Computed values

At the detailed balance with unit sticking on rev-vdW-DF2 level, NHNH/TiN(100) with mixed N/Ti termination (remark: this method missed its lab check on binding energies) shows a log10 of the desorption rate constant in s⁻¹ (200 °C) of -3.9, a log10 of the desorption rate constant in s⁻¹ (300 °C) of -0.3 and a log10 of the desorption rate constant in s⁻¹ (400 °C) of 2.2.
According to detailed balance with unit sticking on rev-vdW-DF2, SiFI3(ads) on Si-terminated WSi2(112), tetragonal phase (remark: this method missed its lab check on binding energies) has a log10 of the desorption rate constant in s⁻¹ (200 °C) of 9.8, a log10 of the desorption rate constant in s⁻¹ (300 °C) of 11.0 and a log10 of the desorption rate constant in s⁻¹ (400 °C) of 11.8.
According to detailed balance with unit sticking on optB88-vdW//rev-vdW-DF2, SiH(CH3)3_ads on iridium (111) (remark: the same calculation in rev-vdW-DF2 missed its lab check on binding energies) has a log10 of the desorption rate constant in s⁻¹ (200 °C) of 9.4, a log10 of the desorption rate constant in s⁻¹ (300 °C) of 10.3 and a log10 of the desorption rate constant in s⁻¹ (400 °C) of 10.9.
According to detailed balance with unit sticking on r2SCAN+rVV10//rev-vdW-DF2, Ni(iPr-amd)2 adsorbed on Ni-terminated δ-Ni2Si(100) (axes b < a < c) (iPr-amd: N,N'-diisopropylacetamidinate) (remark: the same calculation in rev-vdW-DF2 missed its lab check on binding energies) has a log10 of the desorption rate constant in s⁻¹ (200 °C) of -16.3, a log10 of the desorption rate constant in s⁻¹ (300 °C) of -9.6 and a log10 of the desorption rate constant in s⁻¹ (400 °C) of -5.0.
At the detailed balance with unit sticking on r2SCAN+rVV10//rev-vdW-DF2 level, Al(CH3CH(CH2)CH3)2(CH3) adsorbed on Al-terminated Al3Ta(110) (remark: the same calculation in rev-vdW-DF2 missed its lab check on binding energies; a bond is so stretched that an adsorbate may be little more than its pieces) shows a log10 of the desorption rate constant in s⁻¹ (200 °C) of 2.6, a log10 of the desorption rate constant in s⁻¹ (300 °C) of 5.6 and a log10 of the desorption rate constant in s⁻¹ (400 °C) of 7.6.
At the detailed balance with unit sticking on RPBE//rev-vdW-DF2 level, ScCp2Cl adsorbed on Sc/Si-terminated ScSi(010) (axes c < a < b) (remark: the same calculation in rev-vdW-DF2 missed its lab check on binding energies) shows a log10 of the desorption rate constant in s⁻¹ (200 °C) of 11.8, a log10 of the desorption rate constant in s⁻¹ (300 °C) of 12.9 and a log10 of the desorption rate constant in s⁻¹ (400 °C) of 13.6.
At the detailed balance with unit sticking on r2SCAN+rVV10//rev-vdW-DF2 level, Ir(CH2CHCH2)3/IrAl(110) with mixed Al/Ir termination (remark: the same calculation in rev-vdW-DF2 missed its lab check on binding energies) shows a log10 of the desorption rate constant in s⁻¹ (200 °C) of 8.3, a log10 of the desorption rate constant in s⁻¹ (300 °C) of 10.0 and a log10 of the desorption rate constant in s⁻¹ (400 °C) of 11.1.
At the detailed balance with unit sticking on RPBE//rev-vdW-DF2 level, CH3C(CH2)NCCH2 adsorbed on Si-terminated NiSi2(111) (remark: the same calculation in rev-vdW-DF2 missed its lab check on binding energies) shows a log10 of the desorption rate constant in s⁻¹ (200 °C) of 7.8, a log10 of the desorption rate constant in s⁻¹ (300 °C) of 9.9 and a log10 of the desorption rate constant in s⁻¹ (400 °C) of 11.3.
At the detailed balance with unit sticking on rev-vdW-DF2 level, CH3CH2I_ads on rhodium (111) (remark: this method missed its lab check on binding energies) shows a log10 of the desorption rate constant in s⁻¹ (200 °C) of 2.5, a log10 of the desorption rate constant in s⁻¹ (300 °C) of 4.8 and a log10 of the desorption rate constant in s⁻¹ (400 °C) of 6.5.
At the detailed balance with unit sticking on rev-vdW-DF2 level, Al(dmap)I2 adsorbed on Al-terminated θ-CuAl2(001) (dmap: 1-dimethylamino-2-propoxide) (remark: this method missed its lab check on binding energies; some starts fell apart, so it may be short-lived) shows a log10 of the desorption rate constant in s⁻¹ (200 °C) of -3.8, a log10 of the desorption rate constant in s⁻¹ (300 °C) of 0.0 and a log10 of the desorption rate constant in s⁻¹ (400 °C) of 2.7.
At the detailed balance with unit sticking on rev-vdW-DF2 level, Al(CH3CH(CH2)CH3)3 adsorbed on the Al-terminated Al3Ti(110) surface (remark: this method missed its lab check on binding energies) shows a log10 of the desorption rate constant in s⁻¹ (200 °C) of 8.0, a log10 of the desorption rate constant in s⁻¹ (300 °C) of 9.9 and a log10 of the desorption rate constant in s⁻¹ (400 °C) of 11.2.
At the detailed balance with unit sticking on r2SCAN+rVV10//rev-vdW-DF2 level, cyclo[CH(SiH3)CHCHCHCH](ads) on TiSi(210) (Si-terminated, axis convention b < c < a) (remark: the same calculation in rev-vdW-DF2 missed its lab check on binding energies) shows a log10 of the desorption rate constant in s⁻¹ (200 °C) of 0.1, a log10 of the desorption rate constant in s⁻¹ (300 °C) of 3.3 and a log10 of the desorption rate constant in s⁻¹ (400 °C) of 5.5.